- intermetallic Co$_{5}$Ni in P-62m, No. 189: r²SCAN mean Bader charge (Co) 0.04 e, mean Bader charge (Ni) -0.18 e
- francium rubidium mercury fluoride (Fr$_{4}$RbHg$_{3}$F$_{12}$) in Im-3m, No. 229: r²SCAN states at the Fermi level per eV per atom of its element (Hg 5d) 0.58, states at the Fermi level per eV per atom of its element (F 2p) 0.28
- intermetallic Ca$_{2}$LaGa$_{6}$ in P6/mmm, No. 191: r²SCAN (remark: metallic, and in good metals electrons carry most of the heat) bulk over shear modulus 1.28, longitudinal sound speed 4.89 km/s, transverse sound speed 3.02 km/s, mean sound speed 3.34 km/s, Debye temperature 348 K, minimum lattice thermal conductivity 0.75 W/(m K)
- intermetallic YTaPt$_{2}$Sn$_{2}$ in Pmn2$_{1}$, No. 31: r²SCAN energy above hull 0.0 meV/atom, cohesive energy 5.91 eV/atom, density 11.33 g/cm³, formation energy with spin-orbit coupling -0.913 eV/atom
- intermetallic Cu$_{4}$Ag$_{3}$ in C2/m, No. 12: r²SCAN permittivity at 633 nm (ε1) -12, permittivity at 633 nm (ε2) 5.2
- intermetallic Ta$_{4}$Ni$_{4}$Ir$_{5}$ in I4/m, No. 87: r²SCAN quadrupole coupling size (Ni) 7.96 MHz, highest NQR line (Ni) 3.98 MHz
- Ag2P2O7 in C2/c: r2SCAN shifted to the HSE06 gap computed onset above band gap 0.03 eV, onset of direct absorption at 10 per μm 2.13 eV, efficiency of an ideal solar cell 0.5 μm thick by direct absorption 19.6 %
- silver antimony selenide in C2/c, No. 15: r2SCAN+rVV10 hole mass (at 18° from [101]) 0.39 m_e, hole mass (along b) 0.68 m_e, hole mass (at 20° from [10−1]) 1.2 m_e
- Cu3SF2 in Imm2: r²SCAN interband ε2 (3 eV) 3.3, interband ε2 (5 eV) 5.1
- YRuGa5 in P4/mmm: r²SCAN states at the Fermi level 0.31 per eV per atom
- intermetallic Na$_{3}$SrEu$_{2}$Bi$_{3}$ in Amm2, No. 38: r2SCAN+rVV10 distance to the next valence band of its spin 0.00 eV
- intermetallic ZrNb$_{2}$Al in Cmcm, No. 63: r²SCAN unscreened plasma energy of free electrons 4.50 eV, least unscreened plasma energy over polarisations 2.98 eV, lowest plasmon 18.36 eV, plasmonic quality −ε1/ε2 at 633 nm 0.21, sunlight absorbed by an opaque piece 37 %, daylight through a 10 nm film 24 %
- intermetallic Th$_{2}$Cd$_{3}$Pb$_{3}$ in Pmmm, No. 47: r²SCAN resistivity times mean free path along worst axis 15.5 ×10⁻¹⁶ Ω m²
- Cl$_{10}$Nb$_{2}$OPo$_{4}$ in P-1, No. 2: r2SCAN+rVV10 field gradient Vzz (Nb) -6.14 ×10²¹ V/m², field gradient's asymmetry (Nb) 0.20, quadrupole coupling size (Nb) 47.5 MHz, highest NQR line (Nb) 7.90 MHz, field gradient Vzz (O) 0.98 ×10²¹ V/m², field gradient's asymmetry (O) 0.29
- CaAl2Si3O10 in Cc: r²SCAN elastic constant (C11) 145 GPa, elastic constant (C12) 26.3 GPa, elastic constant (C13) 40.2 GPa, elastic constant (C22) 49.0 GPa, elastic constant (C23) 20.2 GPa, elastic constant (C33) 68.6 GPa
- MnRhPtGa in I-4m2: r²SCAN sizes of spin moments (with spin-orbit coupling, Mn) 3.92 μB